First-principles data

1. a-Si₃N₄ with 4.3 NH₂/nm² and 4.3 NH/nm², surface N atom (bonded to 2 H and Si, and to Si of the adsorbate; 0.9 Å below the adsorbate-free surface's top heavy atom) beside intact adsorbed SiH2Cl2, coverage 0.86 per nm²: r2SCAN+rVV10 (remark: one small patch, and a learned potential made the glass; the surface is metastable, as it has a lower form) bond length d(N-H) 1.02 Å, bond length d(N-Si) 1.81 Å, distance from surface N to the bonded Si atom of the adsorbate 2.06 Å
2. Nb(CH₃)₃* → Nb(CH₃)₂* + CH₃* on Si-terminated NbSi₂(101̄2): r2SCAN+rVV10//rev-vdW-DF2 (remark: the same calculation in rev-vdW-DF2 missed its lab check; the surface itself rearranges; an earlier saddle may be higher; only an estimate, as no saddle converged) activation barrier relative to the adsorbed reactant 0.33 eV
3. amorphous fluorinated silicon oxide (SiOF) with 7 at.% fluorine (simulation cell Si₃₆F₈O₆₈), one Ar atom, at one cell's bottleneck, in a ring of 11 Si and 11 O atoms, centred 2.1 Å from the nearest atom of the undisturbed glass, closest contact Ar to O 2.78 Å: r2SCAN+rVV10 (remark: the glass is a bond-switching model) length of the diffusive jump over the energy barrier 8.4 Å, maximum displacement of any glass atom between the initial and final states of the hop 0.1 Å, single-hop migration barrier from the shallower site (coarser settings) 0.82 eV, diffusion barrier of that individual hop from its more stable site, with coarser settings 0.93 eV
4. InAl7N8 (space group Cm), W on In's site, an ordered alloy: DFT-r2SCAN (remark: the spin is unsure) μ_W in the PAW sphere at defect charge state q = +1 1.57 μB, μ_W in the PAW sphere at defect charge state q = 0 1.95 μB, μ_W in the PAW sphere at defect charge state q = -1 2.35 μB